Computed values

We ran r²SCAN on rutile VO2 in P42/mnm and found that its lattice parameter along the a axis is 4.545 Å, its unit cell dimension c is 2.836 Å, its calculated density is 4.702 g/cm^3, its average nearest-neighbor distance is 1.913 Å and its shortest interatomic distance d_min is 1.913 Å. As measured, it has a = 4.55, c = 2.87 Å (rutile type) and a density of 4.65 g/cm³ (C4 (rutile type)).

We ran HSE on oxygen-site hydrogen (HO) (4-fold site) in polar orthorhombic hafnium dioxide in Pca21, No. 29 (6.25% H-doped) and found that its lattice parameter along the a axis is 5.244 Å, its b is 5.047 Å, its unit cell dimension c is 5.030 Å and its change in cell volume per atom is -0.411 %.

When aluminum-site silicon (SiAl) (next to 1 As and 3 P) in AlAs2Ga2P in P3m1, No. 156 (substitution level 1/8) is calculated with r²SCAN, the lattice parameter along the a axis is 3.959 Å, the unit cell dimension c is 19.33 Å and the change in cell volume per atom is -0.395 %.

When strontium-site calcium (CaSr) in Cu4PtSr in P-6m2, No. 187 (substitution level 1/6) is calculated with GGA-PBEsol, the lattice parameter along the a axis is 5.164 Å, the unit cell dimension c is 4.091 Å, the avg. dopant–NN distance (18 neighbors) is 3.164 Å and the change in cell volume per atom is -0.786 %.

We ran r²SCAN on Ti2AgAl3 in Amm2 and found that its lattice parameter along the a axis is 4.057 Å, its b is 3.945 Å and its unit cell dimension c is 12.05 Å.

We ran GGA-PBEsol on copper-site zinc (ZnCu) in CuF6K2Ni in I4/mmm, No. 139 (substitution level 1/4) and found that its lattice parameter along the a axis is 5.656 Å, its unit cell dimension c is 7.989 Å, its avg. dopant–NN distance (6 neighbors) is 2.014 Å and its change in cell volume per atom is 0.557 %.

When Zr substituting for Y in LaYRu2Si2 in P4mm (1 in 4) is calculated with GGA-PBEsol, the lattice parameter along the a axis is 4.164 Å, the unit cell dimension c is 6.790 Å, the avg. dopant–NN distance (10 neighbors) is 2.990 Å and the change in cell volume per atom is -0.890 %.

When aluminum-site zinc (ZnAl) (next to 4 Al, 2 Ir and 6 Pt) in Al3IrPt2 in Fmmm, No. 69 (substitution level 1/12) is calculated with r²SCAN, the lattice parameter along the a axis is 5.699 Å, the b is 5.699 Å, the unit cell dimension c is 20.85 Å, the avg. dopant–NN distance (12 neighbors) is 2.747 Å and the change in cell volume per atom is -0.423 %.